| formula | case | functional | remark | highest energy on the proposed pathway, relative to the vapor-phase reactant [eV] |
|---|---|---|---|---|
| the reaction Al(CH3CH(CH2)CH3)3* → Al(CH3CH(CH2)CH3)2* + CH3CH(CH2)CH3* on Al-terminated θ-CuAl2(001) precovered with 1.6 CH3CH(CH2)CH3 per nm² | 1.83 nm² cell | rev-vdW-DF2 | this method missed its lab check on clean surfaces' barriers; counts from the reactant's rearranged layer; the top may be too high, as its layer is in a higher form than the reactant's; no saddle, as the path falls straight to the products | -1.39 |
| O3(ad) → O2(ad) + O(ad) on EtCp/Ru(0001) (EtCp precoverage 1.3 × 10¹⁴ cm⁻²) | supercell area of 1.59 nm² | rev-vdW-DF2 | this method missed its lab check on clean surfaces' barriers; no saddle, as the path falls straight to the products; a reactant or product has no intact minimum; further bonds break past the saddle | -3.63 |
| reaction AlH2(Me-amd)* → AlH(Me-amd)* + H* on Al/Sc-terminated Al3Sc(111) | Me-amd: N,N'-dimethylacetamidinate | RPBE//rev-vdW-DF2 | no saddle, as the path falls straight to the products; the top lies below the separated reactants or products | -0.79 |
| MoOBr4(a) → MoOBr3(a) + Br(a) on the Mo(111) facet | - | RPBE//rev-vdW-DF2 | no saddle, as the path falls straight to the products; a reactant or product has no intact minimum; further bonds break past the saddle | -5.38 |
| O2* → 2 O* on Si-terminated PtSi(011) (b < a < c setting) | - | optB88-vdW//rev-vdW-DF2 | the same calculation in rev-vdW-DF2 missed its lab check; it probably has a faster way to split; no saddle, as the path falls straight to the products; a reactant or product has no intact minimum | -2.84 |
| decomposition of Al(CH3)3* to Al(CH3)2* + CH3* on the (110) face of NiAl terminated by both aluminum and nickel and carrying 12.8 Al adatoms per square nanometer | supercell area of 0.94 nm² | r²SCAN+rVV10//rev-vdW-DF2 | the same calculation in rev-vdW-DF2 missed its lab check on clean surfaces' barriers; no saddle, as the path falls straight to the products; a reactant or product has no intact minimum | -1.12 |
| ZnF2(a) → ZnF(a) + F(a) on the W(110) facet | - | RPBE//rev-vdW-DF2 | no saddle, as the path falls straight to the products | -1.71 |
| surface reaction SiBrI3(a) → SiI3(a) + Br(a) on the Si termination of TiSi(210) (unit cell axes b < c < a) | - | rev-vdW-DF2 | this method missed its lab check; it probably has a faster way to split; no saddle was found on the path | -2.21 |
| BH2I(a) → BH2(a) + I(a) on the Cu(111) facet | - | rev-vdW-DF2 | this method missed its lab check; no saddle, as the path falls straight to the products; a reactant or product has no intact minimum | -1.41 |
| SiH3I_ad → SiH3_ad + I_ad on RhSi(011) (MnP-type, Si-terminated, axes b < a < c) | - | rev-vdW-DF2 | this method missed its lab check; no saddle was found on the path | -0.53 |
| O2* → 2 O* on the Si-terminated (111) surface of CoSi2 | - | r²SCAN+rVV10//rev-vdW-DF2 | the same calculation in rev-vdW-DF2 missed its lab check; it probably has a faster way to split; no saddle, as the path falls straight to the products; a reactant or product has no intact minimum | -2.06 |
| BHF2(a) → BF2(a) + H(a) on the Rh(111) facet | - | rev-vdW-DF2 | this method missed its lab check; no saddle, as the path falls straight to the products; a reactant or product has no intact minimum | -0.20 |